Relaxed structures from a DFT study of Al on Si's site next to B on C's site in SiC (P63mc)

They can include metastable forms and reference structures, such as a clean host or a free molecule. Learned potentials proposed many of the starting structures, and made any amorphous part.

A periodic cell (AlBC199Si199), relaxed in DD-r2SCAN (15.1% exact exchange):
400
Lattice="15.3472 0 0 -7.6736 13.291 0 0 0 20.0951" pbc="T T T"
Si 6.142 0.003 -0.001
Si 9.205 0.003 -0.001
Si -1.534 7.973 -0.001
Si 1.534 7.973 -0.001
Si 7.673 7.983 0
Si -3.067 10.635 0.001
Si 0 10.633 0
Si 3.067 10.635 0.001
C 1.619 2.669 1.837
C 13.728 2.669 1.837
B 7.673 13.009 1.781
C 3.124 0.004 1.888
C 6.154 0.001 1.883
C 9.193 0.001 1.883
C 12.223 0.004 1.888
C 4.628 2.662 1.882
C 7.673 2.663 1.882
C 10.719 2.662 1.882
C 0 5.301 1.881
C 3.08 5.321 1.879
C 6.142 5.323 1.882
C 9.204 5.323 1.882
C 12.267 5.321 1.879
C -4.604 7.973 1.882
C -1.533 7.968 1.884
C 1.532 7.968 1.884
C 4.603 7.973 1.882
C 7.673 7.983 1.887
C -6.13 10.619 1.884
C -3.061 10.631 1.887
C 0 10.629 1.885
C 3.061 10.631 1.887
C 6.13 10.619 1.884
Si 3.098 1.778 2.51
Si 6.149 1.774 2.512
Si 9.198 1.774 2.512
Si 12.249 1.778 2.51
Si -1.55 4.423 2.504
Si 1.549 4.423 2.504
Si 4.613 4.431 2.511
Si 7.673 4.433 2.511
Si 10.734 4.431 2.511
Si -3.068 7.087 2.513
Si 0 7.077 2.512
Si 3.067 7.087 2.514
Si 6.14 7.092 2.514
Si 9.206 7.091 2.514
Si -4.588 9.739 2.52
Si -1.53 9.74 2.514
Si 1.53 9.74 2.514
Si 4.587 9.739 2.52
Si 7.673 9.754 2.524
Si -3.039 12.405 2.516
Si 0 12.402 2.514
Si 3.039 12.405 2.516
Al 0 1.914 2.568
Si -6.033 12.399 2.576
Si 6.032 12.399 2.576
C 3.076 1.767 4.406
C 6.142 1.77 4.404
C 9.205 1.77 4.404
C 12.27 1.767 4.406
C -1.536 4.415 4.399
C 1.536 4.415 4.399
C 4.607 4.428 4.402
C 7.673 4.43 4.402
C 10.74 4.428 4.402
C -3.068 7.081 4.403
C 0 7.078 4.402
C 3.068 7.081 4.403
C 6.139 7.089 4.404
C 9.208 7.089 4.404
C -4.599 9.74 4.407
C -1.533 9.74 4.404
C 1.532 9.74 4.404
C 4.599 9.74 4.407
C 7.673 9.752 4.412
C -6.112 12.394 4.448
C -3.06 12.401 4.408
C 0 12.4 4.405
C 3.06 12.401 4.408
C 6.112 12.394 4.448
C 0 1.749 4.49
Si 3.086 0 5.045
Si 12.26 0 5.045
Si 1.539 2.642 5.041
Si 13.807 2.642 5.041
Si 4.607 2.656 5.026
Si 7.673 2.658 5.025
Si 10.739 2.656 5.026
Si 0 5.303 5.019
Si 3.068 5.307 5.022
Si 6.139 5.315 5.024
Si 9.207 5.315 5.024
Si 12.278 5.307 5.022
Si -4.602 7.968 5.026
Si -1.533 7.967 5.024
Si 1.533 7.967 5.024
Si 4.601 7.968 5.026
Si 7.673 7.975 5.027
Si -6.131 10.624 5.042
Si -3.064 10.629 5.028
Si 0 10.628 5.025
Si 3.064 10.629 5.028
Si 6.13 10.624 5.042
Si -1.53 13.289 5.028
Si 1.53 13.289 5.028
Si 7.673 13.277 5.043
C 3.077 -0.001 6.923
C 12.27 -0.001 6.923
C 1.542 2.655 6.923
C 4.607 2.657 6.911
C 7.673 2.657 6.909
C 10.74 2.657 6.911
C 13.805 2.655 6.923
C 0 5.309 6.905
C 3.069 5.311 6.907
C 6.139 5.315 6.908
C 9.208 5.315 6.908
C 12.277 5.311 6.907
C -1.534 7.97 6.908
C 1.534 7.97 6.908
C 4.603 7.97 6.91
C 7.673 7.972 6.911
C 10.744 7.97 6.91
C -3.068 10.629 6.911
C 0 10.629 6.909
C 3.067 10.629 6.911
C 6.136 10.624 6.921
C 9.21 10.624 6.921
C -1.533 13.29 6.912
C 1.533 13.29 6.912
C 7.673 13.274 6.927
Si 1.535 0.88 7.545
Si 4.608 0.886 7.544
Si 7.673 0.885 7.539
Si 10.738 0.886 7.544
Si 13.812 0.88 7.545
Si 0 3.538 7.54
Si 3.072 3.541 7.543
Si 6.14 3.543 7.538
Si 9.207 3.543 7.538
Si 12.274 3.541 7.543
Si -1.534 6.197 7.535
Si 1.534 6.197 7.535
Si 4.603 6.199 7.537
Si 7.673 6.2 7.537
Si 10.744 6.199 7.537
Si -3.068 8.856 7.537
Si 0 8.857 7.536
Si 3.068 8.856 7.537
Si 6.137 8.854 7.543
Si 9.209 8.854 7.543
Si -4.602 11.515 7.543
Si -1.534 11.517 7.539
Si 1.533 11.517 7.539
Si 4.601 11.515 7.543
Si 7.673 11.509 7.55
C 1.535 0.883 9.433
C 4.606 0.886 9.432
C 7.673 0.886 9.428
C 10.74 0.886 9.432
C 13.812 0.883 9.433
C 0 3.542 9.429
C 3.072 3.543 9.431
C 6.139 3.544 9.427
C 9.207 3.544 9.427
C 12.275 3.543 9.431
C -1.535 6.2 9.425
C 1.534 6.2 9.425
C 4.604 6.201 9.426
C 7.673 6.201 9.427
C 10.743 6.201 9.426
C -3.069 8.858 9.427
C 0 8.859 9.426
C 3.069 8.858 9.427
C 6.138 8.856 9.431
C 9.209 8.856 9.431
C -4.603 11.516 9.431
C -1.534 11.518 9.428
C 1.534 11.518 9.428
C 4.603 11.516 9.431
C 7.673 11.513 9.436
Si 6.14 -0.001 10.049
Si 9.207 -0.001 10.049
Si 1.535 2.657 10.048
Si 7.673 2.658 10.048
Si 13.811 2.657 10.048
Si -3.07 5.315 10.048
Si 0 5.315 10.046
Si 3.07 5.315 10.048
Si 6.139 5.316 10.048
Si 9.208 5.316 10.048
Si -4.604 7.972 10.048
Si -1.535 7.972 10.047
Si 1.534 7.972 10.047
Si 4.603 7.972 10.048
Si 7.673 7.972 10.05
Si -3.068 10.631 10.048
Si 0 10.631 10.048
Si 3.068 10.63 10.048
Si -4.603 13.29 10.05
Si 4.602 13.29 10.05
Si 4.606 2.658 10.05
Si 10.741 2.658 10.05
Si -6.138 10.629 10.051
Si 6.138 10.629 10.051
Si 7.673 13.288 10.05
C 0 -0.001 11.932
C 3.071 0 11.932
C 6.14 0 11.932
C 9.207 0 11.932
C 12.276 0 11.932
C -1.536 2.659 11.931
C 1.535 2.659 11.931
C 4.605 2.659 11.932
C 7.673 2.659 11.931
C 10.741 2.659 11.932
C -3.07 5.318 11.931
C 0 5.317 11.929
C 3.07 5.318 11.931
C 6.139 5.317 11.931
C 9.208 5.317 11.931
C -4.604 7.974 11.932
C -1.535 7.974 11.931
C 1.534 7.974 11.931
C 4.603 7.974 11.932
C 7.673 7.974 11.933
C -6.138 10.632 11.933
C -3.069 10.632 11.931
C 0 10.632 11.932
C 3.068 10.632 11.931
C 6.138 10.632 11.933
Si 0 1.773 12.556
Si 3.07 1.773 12.558
Si 6.139 1.772 12.559
Si 9.207 1.772 12.559
Si 12.276 1.773 12.558
Si -1.535 4.432 12.557
Si 1.535 4.432 12.557
Si 4.604 4.431 12.559
Si 7.673 4.431 12.559
Si 10.742 4.431 12.559
Si -3.069 7.089 12.559
Si 0 7.089 12.559
Si 3.069 7.089 12.559
Si 6.138 7.089 12.56
Si 9.208 7.089 12.56
Si -4.603 9.746 12.559
Si -1.534 9.746 12.56
Si 1.534 9.746 12.56
Si 4.602 9.746 12.559
Si 7.673 9.747 12.56
Si -6.138 12.405 12.558
Si -3.068 12.404 12.558
Si 0 12.404 12.56
Si 3.067 12.404 12.558
Si 6.138 12.405 12.558
C 0 1.776 14.444
C 3.07 1.774 14.446
C 6.14 1.773 14.448
C 9.207 1.773 14.448
C 12.276 1.774 14.446
C -1.535 4.436 14.444
C 1.535 4.436 14.444
C 4.605 4.433 14.448
C 7.673 4.432 14.449
C 10.742 4.433 14.448
C -3.07 7.092 14.448
C 0 7.091 14.449
C 3.069 7.092 14.448
C 6.139 7.091 14.45
C 9.208 7.091 14.45
C -4.603 9.748 14.448
C -1.534 9.748 14.45
C 1.534 9.748 14.45
C 4.602 9.748 14.448
C 7.673 9.749 14.449
C -6.138 12.407 14.446
C -3.067 12.405 14.446
C 0 12.405 14.45
C 3.066 12.405 14.446
C 6.137 12.407 14.446
Si 0 0.004 15.062
Si 3.073 0.001 15.063
Si 6.14 0.001 15.069
Si 9.207 0.001 15.069
Si 12.274 0.001 15.063
Si -1.536 2.664 15.061
Si 1.535 2.664 15.061
Si 4.606 2.66 15.066
Si 7.673 2.66 15.069
Si 10.741 2.66 15.066
Si -3.07 5.32 15.067
Si 0 5.319 15.067
Si 3.07 5.32 15.067
Si 6.139 5.319 15.069
Si 9.208 5.319 15.069
Si -4.604 7.977 15.07
Si -1.535 7.976 15.07
Si 1.534 7.976 15.07
Si 4.604 7.977 15.07
Si 7.673 7.977 15.07
Si -6.137 10.635 15.065
Si -3.068 10.634 15.07
Si 0 10.634 15.071
Si 3.068 10.634 15.07
Si 6.136 10.635 15.065
C 0 0.007 16.945
C 3.076 0.001 16.942
C 12.27 0.001 16.942
C -1.538 2.669 16.939
C 1.537 2.669 16.939
C 4.608 2.661 16.948
C 10.739 2.661 16.948
C -3.071 5.323 16.949
C 3.071 5.323 16.949
C -6.135 10.636 16.948
C 6.135 10.636 16.948
C 6.14 0.002 16.953
C 9.207 0.002 16.953
C 7.673 2.661 16.952
C 0 5.32 16.951
C 6.14 5.321 16.953
C 9.207 5.321 16.953
C -4.605 7.979 16.954
C -1.535 7.977 16.954
C 1.534 7.977 16.954
C 4.604 7.979 16.954
C 7.673 7.98 16.954
C -3.069 10.635 16.955
C 0 10.634 16.955
C 3.068 10.635 16.955
Si 1.548 0.898 17.555
Si 4.607 0.89 17.58
Si 7.673 0.889 17.582
Si 10.74 0.89 17.58
Si 13.799 0.898 17.555
Si 0 3.547 17.575
Si 6.14 3.548 17.58
Si 9.207 3.548 17.58
Si 3.075 3.551 17.572
Si 12.271 3.551 17.572
Si -1.535 6.204 17.581
Si 1.535 6.204 17.581
Si 4.605 6.207 17.58
Si 7.673 6.207 17.582
Si 10.742 6.207 17.58
Si -3.069 8.863 17.583
Si 0 8.862 17.583
Si 3.069 8.863 17.583
Si 6.138 8.865 17.581
Si 9.208 8.865 17.581
Si -4.602 11.524 17.579
Si -1.534 11.521 17.583
Si 1.534 11.521 17.583
Si 4.602 11.524 17.579
Si 7.673 11.52 17.558
C 1.559 0.905 19.43
C 13.788 0.905 19.43
C 7.673 11.507 19.449
C 4.608 0.89 19.471
C 7.673 0.89 19.471
C 10.738 0.89 19.471
C 0 3.542 19.466
C 3.083 3.555 19.454
C 6.142 3.55 19.47
C 9.205 3.55 19.47
C 12.264 3.555 19.454
C -1.535 6.202 19.472
C 1.535 6.202 19.472
C 4.607 6.209 19.47
C 7.673 6.211 19.473
C 10.74 6.209 19.47
C -3.069 8.863 19.474
C 0 8.861 19.474
C 3.068 8.863 19.474
C 6.138 8.868 19.473
C 9.209 8.868 19.473
C -4.602 11.524 19.473
C -1.534 11.521 19.474
C 1.533 11.521 19.474
C 4.602 11.524 19.473
Si 0 0.041 19.979
Si 3.073 0.005 20.093
Si 12.273 0.005 20.093
Si 1.552 2.667 20.076
Si 4.609 2.664 20.091
Si 7.673 2.663 20.093
Si 10.737 2.664 20.091
Si 13.794 2.667 20.076
Si 0 5.312 20.09
Si 3.074 5.319 20.087
Si 6.14 5.322 20.093
Si 9.207 5.322 20.093
Si 12.273 5.319 20.087
Si -4.604 7.978 20.092
Si 4.604 7.978 20.092
Si -6.136 10.642 20.091
Si 6.135 10.642 20.091

A periodic cell (AlBC199Si199, charge -1, net moment 1 μB), relaxed in DD-r2SCAN (15.1% exact exchange):
400
Lattice="15.3472 0 0 -7.6736 13.291 0 0 0 20.0951" pbc="T T T"
Si 3.067 0.006 0.003
Si 6.14 0.003 0.001
Si 9.207 0.003 0.001
Si 12.28 0.006 0.003
Si 4.606 2.663 -0.002
Si 7.673 2.662 -0.001
Si 10.74 2.663 -0.002
Si 0 5.31 0.001
Si 6.14 5.32 -0.001
Si 9.207 5.32 -0.001
Si -4.606 7.978 0
Si -1.535 7.973 0.001
Si 1.535 7.973 0.001
Si 4.605 7.978 0
Si 7.673 7.982 0.001
Si -6.142 10.642 0.003
Si -3.071 10.635 0.002
Si 0 10.633 0.001
Si 3.07 10.635 0.002
Si 6.141 10.642 0.003
C 1.618 2.692 1.847
C 13.729 2.692 1.847
B 7.673 13.145 1.833
C 3.115 0.002 1.888
C 6.152 0 1.884
C 9.195 0 1.884
C 12.232 0.002 1.888
C 4.626 2.661 1.883
C 7.673 2.661 1.883
C 10.721 2.661 1.883
C 0 5.308 1.883
C 3.079 5.327 1.882
C 6.142 5.321 1.883
C 9.205 5.321 1.883
C 12.268 5.327 1.882
C -4.601 7.97 1.884
C -1.533 7.971 1.884
C 1.533 7.971 1.884
C 4.6 7.97 1.884
C 7.673 7.98 1.886
C -6.12 10.611 1.888
C -3.063 10.63 1.887
C 0 10.63 1.885
C 3.062 10.63 1.887
C 6.12 10.611 1.888
Al 0 1.844 2.542
Si 3.082 1.78 2.505
Si 6.145 1.773 2.511
Si 9.201 1.773 2.511
Si 12.264 1.78 2.505
Si -1.55 4.421 2.501
Si 1.55 4.421 2.501
Si 4.608 4.431 2.509
Si 7.673 4.432 2.51
Si 10.738 4.431 2.509
Si -3.071 7.087 2.511
Si 0 7.078 2.511
Si 3.07 7.087 2.511
Si 6.139 7.092 2.511
Si 9.207 7.092 2.511
Si -4.597 9.737 2.514
Si -1.533 9.742 2.512
Si 1.532 9.742 2.512
Si 4.596 9.737 2.514
Si 7.673 9.758 2.516
Si -6.076 12.395 2.548
Si -3.051 12.407 2.513
Si 0 12.404 2.512
Si 3.05 12.407 2.513
Si 6.075 12.395 2.548
C 3.072 1.769 4.406
C 6.141 1.771 4.404
C 9.206 1.771 4.404
C 12.274 1.769 4.406
C -1.537 4.422 4.401
C 1.536 4.422 4.401
C 4.606 4.429 4.402
C 7.673 4.43 4.402
C 10.741 4.429 4.402
C -3.069 7.084 4.404
C 0 7.082 4.402
C 3.068 7.084 4.404
C 6.139 7.089 4.403
C 9.208 7.089 4.403
C -4.6 9.74 4.407
C -1.533 9.742 4.404
C 1.533 9.742 4.404
C 4.599 9.74 4.407
C 7.673 9.75 4.41
C -6.116 12.393 4.44
C -3.062 12.402 4.406
C 0 12.402 4.405
C 3.061 12.402 4.406
C 6.115 12.393 4.44
C 0 1.765 4.499
Si 3.077 -0.001 5.034
Si 12.27 -0.001 5.034
Si 1.529 2.646 5.036
Si 13.817 2.646 5.036
Si 4.602 2.655 5.022
Si 7.673 2.657 5.023
Si 10.745 2.655 5.022
Si 0 5.305 5.016
Si 3.066 5.309 5.021
Si 6.138 5.316 5.022
Si 9.208 5.316 5.022
Si 12.28 5.309 5.021
Si -4.602 7.971 5.024
Si -1.534 7.969 5.022
Si 1.533 7.969 5.022
Si 4.602 7.971 5.024
Si 7.673 7.977 5.023
Si -6.133 10.63 5.034
Si -3.067 10.63 5.023
Si 0 10.63 5.023
Si 3.067 10.63 5.023
Si 6.132 10.63 5.034
Si -1.533 13.29 5.024
Si 1.532 13.29 5.024
Si 7.673 13.287 5.028
C 3.075 0 6.919
C 6.14 -0.001 6.911
C 9.207 -0.001 6.911
C 12.271 0 6.919
C 1.544 2.659 6.925
C 4.606 2.658 6.91
C 7.673 2.658 6.909
C 10.74 2.658 6.91
C 13.803 2.659 6.925
C 0 5.312 6.906
C 3.07 5.314 6.909
C 6.139 5.315 6.908
C 9.208 5.315 6.908
C 12.277 5.314 6.909
C -1.535 7.971 6.908
C 1.534 7.971 6.908
C 4.603 7.971 6.91
C 7.673 7.972 6.91
C 10.743 7.971 6.91
C -3.069 10.63 6.91
C 0 10.631 6.909
C 3.068 10.63 6.91
C 6.137 10.625 6.919
C 9.21 10.625 6.919
C 7.673 13.277 6.924
Si 1.533 0.882 7.54
Si 4.606 0.887 7.54
Si 7.673 0.886 7.537
Si 10.741 0.887 7.54
Si 13.813 0.882 7.54
Si 0 3.539 7.538
Si 3.071 3.542 7.542
Si 6.139 3.543 7.535
Si 9.208 3.543 7.535
Si 12.275 3.542 7.542
Si -1.534 6.198 7.533
Si 1.534 6.198 7.533
Si 4.603 6.2 7.535
Si 7.673 6.201 7.535
Si 10.744 6.2 7.535
Si -3.069 8.858 7.535
Si 0 8.858 7.535
Si 3.069 8.858 7.535
Si 6.138 8.857 7.54
Si 9.209 8.857 7.54
Si -4.604 11.517 7.539
Si -1.535 11.518 7.536
Si 1.534 11.518 7.536
Si 4.603 11.517 7.539
Si 7.673 11.513 7.544
C 1.535 0.884 9.432
C 4.606 0.887 9.431
C 7.673 0.886 9.428
C 10.741 0.887 9.431
C 13.811 0.884 9.432
C 0 3.543 9.43
C 3.073 3.545 9.432
C 6.139 3.544 9.427
C 9.207 3.544 9.427
C 12.274 3.545 9.432
C -1.535 6.201 9.426
C 1.535 6.201 9.426
C 4.604 6.201 9.427
C 7.673 6.201 9.427
C 10.742 6.201 9.427
C -3.069 8.859 9.427
C 0 8.859 9.426
C 3.069 8.859 9.427
C 6.138 8.857 9.43
C 9.208 8.857 9.43
C -4.604 11.517 9.43
C -1.535 11.518 9.427
C 1.534 11.518 9.427
C 4.603 11.517 9.43
C 7.673 11.514 9.435
Si 3.07 -0.001 10.048
Si 6.139 0 10.048
Si 9.207 0 10.048
Si 12.277 -0.001 10.048
Si 1.535 2.657 10.047
Si 4.605 2.659 10.049
Si 7.673 2.658 10.047
Si 10.741 2.659 10.049
Si 13.811 2.657 10.047
Si -3.07 5.316 10.047
Si 0 5.315 10.046
Si 3.07 5.316 10.047
Si 6.139 5.316 10.047
Si 9.208 5.316 10.047
Si -4.604 7.973 10.047
Si -1.535 7.973 10.046
Si 1.534 7.973 10.046
Si 4.604 7.973 10.047
Si 7.673 7.973 10.049
Si -6.139 10.63 10.049
Si -3.069 10.632 10.047
Si 0 10.632 10.047
Si 3.069 10.632 10.047
Si 6.138 10.63 10.049
Si 7.673 13.289 10.048
C 0 0 11.932
C 3.071 0 11.931
C 6.14 0 11.931
C 9.207 0 11.931
C 12.276 0 11.931
C -1.536 2.659 11.931
C 1.535 2.659 11.931
C 4.605 2.659 11.932
C 7.673 2.659 11.931
C 10.741 2.659 11.932
C -3.07 5.318 11.931
C 0 5.318 11.93
C 3.07 5.318 11.931
C 6.139 5.317 11.931
C 9.208 5.317 11.931
C -4.604 7.974 11.931
C -1.535 7.975 11.93
C 1.534 7.975 11.93
C 4.603 7.974 11.931
C 7.673 7.974 11.932
C -6.138 10.632 11.932
C -3.069 10.632 11.931
C 0 10.632 11.931
C 3.068 10.632 11.931
C 6.138 10.632 11.932
Si 0 1.773 12.558
Si 3.07 1.773 12.559
Si 6.139 1.772 12.56
Si 9.207 1.772 12.56
Si 12.277 1.773 12.559
Si -1.535 4.432 12.558
Si 1.534 4.432 12.558
Si 4.604 4.431 12.56
Si 7.673 4.431 12.56
Si 10.743 4.431 12.56
Si -3.069 7.089 12.56
Si 0 7.089 12.559
Si 3.069 7.089 12.56
Si 6.138 7.089 12.56
Si 9.208 7.089 12.56
Si -4.603 9.747 12.559
Si -1.535 9.746 12.56
Si 1.534 9.746 12.56
Si 4.603 9.747 12.559
Si 7.673 9.747 12.56
Si -6.139 12.405 12.559
Si -3.069 12.404 12.559
Si 0 12.405 12.56
Si 3.068 12.404 12.559
Si 6.138 12.405 12.559
C 0 1.775 14.444
C 3.07 1.774 14.446
C 6.14 1.772 14.448
C 9.207 1.772 14.448
C 12.277 1.774 14.446
C -1.535 4.434 14.445
C 1.535 4.434 14.445
C 4.604 4.432 14.448
C 7.673 4.432 14.449
C 10.742 4.432 14.448
C -3.07 7.091 14.448
C 0 7.091 14.449
C 3.069 7.091 14.448
C 6.138 7.09 14.45
C 9.208 7.09 14.45
C -4.602 9.747 14.447
C -1.534 9.747 14.45
C 1.534 9.747 14.45
C 4.602 9.747 14.447
C 7.673 9.748 14.448
C -6.138 12.406 14.446
C -3.067 12.405 14.447
C 0 12.405 14.449
C 3.067 12.405 14.447
C 6.138 12.406 14.446
Si 0 0.002 15.067
Si 3.072 0 15.066
Si 6.139 0 15.071
Si 9.208 0 15.071
Si 12.275 0 15.066
Si -1.535 2.662 15.066
Si 1.534 2.662 15.066
Si 4.605 2.659 15.069
Si 7.673 2.659 15.071
Si 10.742 2.659 15.069
Si -3.07 5.319 15.069
Si 0 5.318 15.07
Si 3.069 5.319 15.069
Si 6.139 5.318 15.071
Si 9.208 5.318 15.071
Si -4.604 7.977 15.071
Si -1.535 7.976 15.072
Si 1.534 7.976 15.072
Si 4.603 7.977 15.071
Si 7.673 7.977 15.072
Si -6.137 10.634 15.067
Si -3.069 10.634 15.071
Si 0 10.633 15.072
Si 3.069 10.634 15.071
Si 6.136 10.634 15.067
C 0 0.004 16.945
C 3.075 0 16.944
C 12.272 0 16.944
C -1.537 2.666 16.942
C 1.537 2.666 16.942
C 4.607 2.66 16.949
C 10.74 2.66 16.949
C -3.071 5.322 16.949
C 3.07 5.322 16.949
C -6.135 10.634 16.946
C 6.135 10.634 16.946
C 6.14 0.001 16.953
C 9.207 0.001 16.953
C 7.673 2.66 16.952
C 0 5.319 16.952
C 6.139 5.319 16.953
C 9.207 5.319 16.953
C -4.604 7.978 16.954
C -1.535 7.976 16.955
C 1.534 7.976 16.955
C 4.604 7.978 16.954
C 7.673 7.978 16.954
C -3.069 10.635 16.955
C 0 10.634 16.955
C 3.068 10.635 16.955
Si 1.543 0.894 17.568
Si 4.605 0.888 17.583
Si 7.673 0.888 17.584
Si 10.742 0.888 17.583
Si 13.803 0.894 17.568
Si 0 3.544 17.583
Si 3.073 3.549 17.577
Si 6.139 3.547 17.583
Si 9.208 3.547 17.583
Si 12.274 3.549 17.577
Si -1.535 6.203 17.584
Si 1.534 6.203 17.584
Si 4.604 6.206 17.583
Si 7.673 6.206 17.584
Si 10.742 6.206 17.583
Si -3.07 8.863 17.585
Si 0 8.862 17.585
Si 3.069 8.863 17.585
Si 6.138 8.865 17.584
Si 9.208 8.865 17.584
Si -4.605 11.523 17.583
Si -1.535 11.521 17.585
Si 1.534 11.521 17.585
Si 4.604 11.523 17.583
Si 7.673 11.516 17.569
C 1.554 0.901 19.436
C 13.792 0.901 19.436
C 7.673 11.507 19.442
C 4.608 0.889 19.471
C 7.673 0.889 19.472
C 10.739 0.889 19.471
C 0 3.543 19.47
C 6.142 3.549 19.47
C 9.205 3.549 19.47
C 3.081 3.554 19.456
C 12.266 3.554 19.456
C -1.535 6.203 19.472
C 1.535 6.203 19.472
C 4.606 6.208 19.47
C 7.673 6.208 19.473
C 10.74 6.208 19.47
C -3.069 8.862 19.474
C 0 8.861 19.474
C 3.068 8.862 19.474
C 6.138 8.865 19.473
C 9.209 8.865 19.473
C -4.603 11.523 19.473
C -1.534 11.52 19.474
C 1.534 11.52 19.474
C 4.603 11.523 19.473
Si 0 0.022 20.029
Si 1.549 2.663 20.092
Si 13.797 2.663 20.092
Si 3.073 5.317 20.092
Si 12.273 5.317 20.092
